At the PBE level, trigonal Al2NP [P3m1, trigonal] (under an applied pressure of 15 GPa) shows a (V − V_0)/V_0 of -10.35 %.
At the r²SCAN level, monoclinic SeSn3Te2 [C2/m, monoclinic] ([010] axis strained uniaxially by +0.8%) shows a volume per atom of 30.7 Å³ per atom.
According to revPBE, cubic Li-Cd compound LiCd [Pm-3m, cubic] has a formation energy of -0.26 eV/atom.
At the LAK level, CaCu5-type Cu5La (remark: doubtful: it includes the strain energy of another functional's geometry) shows a formation energy of -0.10 eV/atom. Experiment gives Cu5La (P6/mmm) a formation enthalpy of -75.7 kJ/mol (298 K).